First-principles data

crystal & space group & system & method & result \\
\hline
In2O3 & P3121 & -0.5% biaxial strain in the (11-20) plane & DFT (r2SCAN) & energy relative to the unstrained cell 0.627 meV/atom; mean in-plane stress, positive in tension -1.356 GPa \\
AlGaIn₂O₆ & No. 8 & under biaxial strain of +1.5% in the (001) plane & DFT-PBEsol & energy relative to the unstrained cell 4.487 meV/atom; mean in-plane stress, positive in tension 4.174 GPa \\
WP2 & C2/m & -1.5% uniaxial strain along [100] & PET-OMat-S (machine-learned potential) & energy relative to the unstrained cell 3.224 meV/atom; uniaxial stress, positive in tension -4.809 GPa \\
wurtzite InP & - & -0.8% uniaxial strain along [1-100] & GFN1-xTB (tight binding) & energy relative to the unstrained cell 0.392 meV/atom; uniaxial stress, positive in tension -0.582 GPa \\
ordered CsCl$_{0.6}$Br$_{0.4}$ & Cmmm & -1% uniaxial strain along [010] & MACE-MPA-0 (machine-learned potential) & energy relative to the unstrained cell 0.174 meV/atom; uniaxial stress, positive in tension -0.142 GPa \\
MoSSe & - & nanosheet, +1.5% biaxial strain in its plane & DFT-PBEsol & energy relative to the unstrained cell 5.989 meV/atom; mean in-plane stress, positive in tension 2.228 N/m \\
tetragonal Ruddlesden-Popper Hf$_{2}$Sr$_{3}$O$_{7}$ & I4/mmm & +0.8% biaxial strain in the (001) plane & MACE-MPA-0+D3(BJ) (machine-learned potential) & energy relative to the unstrained cell 1.778 meV/atom; mean in-plane stress, positive in tension 2.379 GPa \\
cubic TlCsCl$_{3}$ & Fm$\bar{3}$m & +3% uniaxial strain along [111], other dimensions held & SevenNet-0 (machine-learned potential) & energy relative to the unstrained cell 1.830 meV/atom; uniaxial stress, positive in tension 0.509 GPa \\